DFT results

Hf2TiHg3B4 (P-3m1), (0001) surface by GGA-PBEsol → surface energy 0.80 J/m2
vanadium boride (V3B) (Cmcm, no. 63) by r²SCAN → shear modulus 88 GPa, Young's modulus 234 GPa
Im-3m Mo(110) on Pm-3m K3AuO(110) by r2SCAN+rVV10 (remark: this method failed a lab check: work of separation) → work of separation 0.496 J/m²
I4/mmm In(101) on P-43m Cu3NbSe4(110) by r2SCAN+rVV10 with HSE06 band edges (remark: this method failed a lab check: a barrier's change between two metals on one substrate) → electron barrier 0.683 eV, hole barrier 1.47 eV
cubic ZnGa2O4(110) on top of cubic ZnAl2O4(110) by r2SCAN+rVV10 with HSE06 band edges → valence offset (film less substrate) -0.165 eV, conduction offset (film less substrate) -1.79 eV
cubic ZrRu(111)/monoclinic NdS2(011) by r2SCAN+rVV10 with HSE06 band edges (remark: this method failed a lab check: a barrier's change between two metals on one substrate; 4f levels left out) → electron barrier -0.218 eV, hole barrier 1.24 eV
Fm-3m Pt(110) on F-43m AlP(110) by r2SCAN+rVV10 (remark: this method failed a lab check: work of separation) → work of separation 3.48 J/m²
a-Y0.8Hf0.2O0.97N0.42 deposited on 4H-SiC by r²SCAN (remark: a learned potential made the glass) → insulator density 5.86 g/cm³, insulator's optical permittivity 4.65
film of trigonal MgCl2(0001) on hexagonal MoS2(0001) by r2SCAN+rVV10 → work of separation 0.219 J/m², shortest distance across 3.53 Å, interface dipole -0.0480 eV
film of β-Mo2N(100) on orthorhombic AgCuS(010) by r2SCAN+rVV10 (remark: this method failed a lab check: work of separation) → work of separation 1.93 J/m²
cubic KCl(100) on top of rhombohedral CuRhO2(01-12) by r2SCAN+rVV10 with HSE06 band edges → valence offset (film less substrate) -3.03 eV, conduction offset (film less substrate) 1.27 eV
hexagonal GaN(11-20) on top of rhombohedral CaCN2(01-12) by r2SCAN+rVV10 with HSE06 band edges → valence offset (film less substrate) -0.216 eV, conduction offset (film less substrate) -1.87 eV
R-3m Pt3Te4(0001) on P21/c HfO2(10-1) by r2SCAN+rVV10 → shortest distance across 2.74 Å, interface dipole -0.410 eV
MAX-phase Ti2AlN(0001)/hexagonal BN(0001) by r2SCAN+rVV10 with HSE06 band edges (remark: this method failed a lab check: a barrier's change between two metals on one substrate) → electron barrier 1.82 eV, hole barrier 3.70 eV
Ta2CoNiB2 (Pmc21) by GGA-PBEsol → formation energy -0.68 eV/atom
hexagonal TiB2(0001)/hexagonal AlN(0001)A by r2SCAN+rVV10 with HSE06 band edges (remark: this method failed a lab check: a barrier's change between two metals on one substrate) → electron barrier 2.68 eV, hole barrier 2.97 eV
Y/Ge(001) by r2SCAN with HSE06 band edges → electron barrier 0.199 eV, hole barrier 0.453 eV
film of α-Al(100) on orthorhombic SrHfO3(001), coincidence cell 4 by r2SCAN+rVV10 → shortest distance across 1.81 Å, interface dipole 1.96 eV
P4/nmm HfSiS(001) on P4/nmm LaSF(001) by r2SCAN+rVV10 → shortest distance across 3.25 Å, interface dipole -0.0851 eV
titanium tantalum vanadium carbide (TiTa2VC2) (P3m1, no. 156) by r²SCAN → volume 12.9 Å³/atom
film of face-centered cubic Ag(110) on cubic CsBr(110) by r2SCAN+rVV10 (remark: this method failed a lab check: work of separation) → work of separation 0.435 J/m²
film of L12 ScRh3(100) on cubic BaO(100) by r2SCAN+rVV10 (remark: this method failed a lab check: work of separation) → work of separation 1.96 J/m²
film of cubic ErSb(100) on orthorhombic In4Se3(010) by r2SCAN+rVV10 → shortest distance across 2.92 Å, interface dipole -0.265 eV
film of cubic SrO(100) on orthorhombic MgTe2O5(001) by r2SCAN+rVV10 → work of separation 0.509 J/m², shortest distance across 2.11 Å, interface dipole -1.40 eV
zirconium rhenium aluminum silicide (Zr6Re6AlSi5) (P-62m, no. 189) by r2SCAN+rVV10 → work of adhesion to Zn(0001) by r2SCAN+rVV10 3.48 J/m², wetting ratio with Zn(0001) by r2SCAN+rVV10 2.92
film of rock-salt InTe(100) on hexagonal ZrB2(10-11) by r2SCAN+rVV10 → work of separation 1.49 J/m², shortest distance across 2.27 Å, contact potential 0.312 eV
Fm-3m Cs2GeF6(111) on P21/m V2O5(001) by r2SCAN+rVV10 → work of separation 0.122 J/m², shortest distance across 2.91 Å, interface dipole -0.0339 eV
film of cubic LaPt2(100) on cubic CuI(110) by r2SCAN+rVV10 → shortest distance across 2.49 Å, interface dipole -0.804 eV
film of tetragonal NbP(103) on cubic ZnS(110), coincidence cell 2 by r2SCAN+rVV10 → shortest distance across 2.16 Å, interface dipole 0.00791 eV
film of hexagonal MoTe2(0001) on rhombohedral TlErS2(0001) by r2SCAN+rVV10 → work of separation 0.198 J/m², shortest distance across 3.72 Å, interface dipole 0.0219 eV
magnesium niobium nitride (MgNb2N2) (R-3m, no. 166), spin polarization neglected by vdW-DF-cx → formation energy -0.98 eV/atom
niobium cobalt boride (Nb2CoB2) (P4/mbm, no. 127) by r²SCAN → net magnetic moment 0.41 μB/atom